free-standing (100) slab of polar orthorhombic (Pca21) Hf$_{0.5}$Zr$_{0.5}$O$_{2}$ with 6 cation layers, polar axis c, Hf and Zr in alternate planes, 1×2 cell, bare, doped with 1 Be for Hf and 1 O vacancy per 51 Å² cell, dopants in the outermost cation layer at the face with the lower vacuum level before doping by r2SCAN+rVV10 (remark: this method missed its lab check; the doped film is only metastable with the dopants in the middle; includes a rearrangement of a face with the dopants in the middle) -> segregation energy of Be from the film's middle, negative if favorable -3.069 eV per Be